formula & symmetry & functional & result \\
\hline
Ga2In2As2PSb & No. 3 & DFT-PBEsol & bulk modulus 59 GPa \\
La4NiPt3Si4 & C2 & DFT-r2SCAN & energy of formation -1.12 eV/atom \\
VNbWC3 & No. 107 & WC & density of states within about 0.4 eV of the Fermi level 0.513 states/eV per atom \\
Ag2Al2STeSe2 & No. 5 & PET-OMAD-S (machine-learned potential) & shear modulus (Hill average) 18.79 GPa; Young's modulus (Hill average) 50.78 GPa; highest zone-centre vibration of the computed cell 402.7 cm⁻¹; energy of mixing from Ag2Al2STe3 and Ag2Al2SSe3 in the C2 structure 5.038 meV/atom; Poisson's ratio (Hill average) 0.351; longitudinal speed of sound in a polycrystal 4.056 km/s \\